Computed values

At the TASK level, O vacancy in the vicinity of the a-SiO<sub>2</sub>/a-Al<sub>2</sub>O<sub>3</sub> interface (at a depth of 2.6 Å in amorphous Al<sub>2</sub>O<sub>3</sub> from interface 1, 3-fold coordinated by Al) (remark: one site in one model; a metastable level in HSE06; not converged with the cell's size; the same calculation in HSE06 missed its lab check) shows a transition level above valence band of amorphous Al2O3 (-1/-2) of 4.61 eV.